PBEsol run on CuAl (space group C2/m, #12), Ru incorporated on the Al sublattice (Ru(Al)), Al site, Wyckoff position 4i, nearest neighbor Cu at 2.43 Å, β = 125° (remark: not checked against measurements) finished: formation energy above that of the most favorable Ru site, at the Cu-rich extreme where the formation energy of a native defect falls to zero = 1.66 eV, formation energy above that of the most favorable Ru site, at the Al-rich extreme where the formation energy of a native defect falls to zero = 2.59 eV, formation energy relative to the most stable Ru site, at the midpoint of the chemical potential range = 2.13 eV
RPBE run on Al3Sc (space group Pm-3m, #221), Ru incorporated on the Sc sublattice (Ru(Sc)) (remark: not checked against measurements) finished: formation energy above that of the most favorable Ru site, at the Al-rich extreme where the formation energy of a native defect falls to zero = 0.00 eV, formation energy above that of the most favorable Ru site, at the Sc-rich extreme where the formation energy of a native defect falls to zero = 2.60 eV, formation energy relative to the most stable Ru site, at the midpoint of the chemical potential range = 1.11 eV